DFT results

GeZr₂NbO₈ (space group P4̄m2) / PBE (remark: doubtful) / density of states within about 0.4 eV of the Fermi level: 0.217 states/eV per atom
CoNaCl₃ (space group Cmcm), +0.8% (001) biaxial strain / PBEsol / volume: 19.4 Å³ per atom
ordered AlP₀.₂₅As₀.₇₅ (space group Cm) / PBE / energy of formation: -0.52 eV per atom
Nb₃Ag₂S₆Te (space group Amm2) / rSCAN / density of states within about 0.4 eV of the Fermi level: 0.360 states/eV per atom
SnZrSSe₃ (space group P3m1), +1% (0001) biaxial strain / PBE+D3(BJ) / strain normal to the (0001) plane: -0.597 %
Bi₂Te₂S, two-dimensional structure / PBE+D4 / hole mass (harmonic mean over directions): 0.333 m_e
ordered Ba₀.₅Sr₀.₅Mo₀.₅W₀.₅O₄ (space group I4̄) / PBEsol / energy of formation: -2.64 eV per atom
ordered W₀.₅Mo₀.₅STe (space group P3m1), under biaxial strain of -3% in the (0001) plane, other dimensions fixed / PBE+D3(BJ) / mean distance to the nearest neighbour: 2.524 Å / shortest distance from S to its first shell of neighbours: 2.391 Å / longest distance from S to its first shell of neighbours: 2.419 Å